Calculated properties

According to DFT-LDA, B2AsSb (space group P-4m2) (+2% biaxial strain in the (001) plane) has an energy difference ΔE with respect to the unstrained lattice of 9.514 meV/atom and an avg. in-plane stress (+ = tension) of 4.821 GPa.
According to DFT (PBE), monoclinic NiCo₇P₄ (space group Pm) has a net spin moment of 0.0 Bohr magnetons per atom.
According to PBE+D3(BJ), wurtzite CdTe has a lowest q = 0 optical phonon frequency ν_opt (minus sign if imaginary) of 21.47 cm⁻¹.
According to DFT (PBEsol), CrNiTe2 (space group P-3m1) (+3% uniaxial strain along [11-20], other dimensions held) has an average nearest-neighbor distance ⟨d_NN⟩ of 2.675 Å, a d_min(Cr–first shell) of 2.709 Å and a longest Cr bond length in the first coordination shell of 2.808 Å.